## disilicon dinitride oxide (Cmc21), Al–O complex (Al(Si)–O(N)), q = 0
r²SCAN results
remark: such values missed their lab check
initial-state O 1s core-level binding energy shift relative to the pristine crystal for an atom 0.9 Å from the defect center: 1.77 eV
initial-state O 1s core-level binding energy shift relative to the pristine crystal for an atom 2.2 Å from the defect center: -0.94 eV
initial-state N 1s core-level binding energy shift relative to the pristine crystal for an atom 2.2 Å from the defect center: -0.73 eV
initial-state N 1s core-level binding energy shift relative to the pristine crystal for an atom 2.3 Å from the defect center: -0.75 eV
initial-state Si 2p core-level shift (CLS) in binding energy vs. pristine bulk, mean over 2 atoms 2.3 Å from the defect centre: 0.74 eV
initial-state O 1s core-level binding energy shift relative to the pristine crystal for an atom 2.8 Å from the defect center: 0.35 eV

## OH-covered monoclinic HfO2(-111) (2.3 terminal OH nm⁻², 2.3 bridging OH nm⁻²), band of the C-H stretch of CH bonded to two C and Ru (5 modes per cell) at the reacting site after the step O-H* + RuCp2 → O-Ru(C5H5)* + CpH, lateral cell size 1.3 nm²
r²SCAN+rVV10 results
remark: not checked against measurements; the product may have lower forms
IR intensity per cell with the field normal to the surface: 2.1 km/mol

## Si–C bond breaking by HF2⁻ ions in aqueous solution for SiF3–CH2NH2, a cluster model of an unexposed or plasma-treated low-k dielectric film, with 3 extra explicit water molecules and 1 M etchant, via an associative route
DLPNO-CCSD(T)/CBS//B3LYP-D4 plus ωB97M-V/SMD solvation results
remark: this method missed its lab check
ΔG‡(25 °C, largest rise from reactants or any earlier minimum): 122.9 kJ mol⁻¹
log₁₀(k_TST/s⁻¹) per bond (25 °C, [etchant] = 1 M): -8.7

## diamond cubic Si (Fd-3m), Pt on Si's site next to Sb on Si's site, net spin 1 μB at charge 0 and 0 μB at charge -1
DD-r²SCAN results
remark: the spin is unsure; such values missed their lab check
vertical optical emission energy, conduction band to defect, charge 0 before capture: 0.06 eV
vertical optical transition energy for electron ionization at q = -1: 0.41 eV
E_em for hole capture at q = -1 (vertical, if radiative): 0.74 eV
vertical photoionization energy for hole emission from charge state 0: 1.09 eV